formula; symmetry; system; functional; result
AgPt; Pmmm, orthorhombic; (3,3) superlattice; PBE; "ρ_calc 15.23 g/cm3; mean nearest-neighbor separation 2.803 angstrom; lattice parameter along the a axis 2.827 angstrom; cell length b 4.029 angstrom; unit-cell parameter c 8.698 angstrom; mean separation ⟨d⟩ between silver and its 12 closest neighbors 2.877 angstrom"
Co2PdPtNi2; P3m1, trigonal; (1,1) superlattice; PBEsol; "ρ_calc 12.20 g/cm3; mean nearest-neighbor separation 2.479 angstrom; lattice parameter along the a axis 2.610 angstrom; unit-cell parameter c 12.39 angstrom; mean separation ⟨d⟩ between palladium and its 12 closest neighbors 2.616 angstrom; mean separation ⟨d⟩ between platinum and its 12 closest neighbors 2.624 angstrom"